Simulation summary

Q: What does r²SCAN+rVV10//rev-vdW-DF2 give for NH3* dissociation to NH2* + H* on O/Ru(0001) with 7.9 O atoms/nm² (periodic surface cell of 1.02 square nanometres) (remark: the same calculation in rev-vdW-DF2 missed its lab check on clean surfaces' barriers)?
A: The activation barrier from the adsorbed reactant is 1.90 eV, the reverse activation barrier from the separately adsorbed products is 1.10 eV, the energy of the transition state relative to the gas-phase reactant is 0.30 eV and the energy of the transition state less that on the clean surface, both relative to the gas is 0.36 eV.

Q: What does RPBE//rev-vdW-DF2 give for the reaction Mo(Cp)* → Mo* + (Cp)* on Mo(110) precovered with 10.7 O per nm² (periodic surface cell of 1.12 square nanometres) (remark: the layer has a lower arrangement that the search missed; the saddle has no imaginary mode on a rigid slab; the layer rearranges into a higher form than its reference, and a lower one may exist; DFT didn't follow the whole path)?
A: The activation barrier from the adsorbed reactant is 3.49 eV.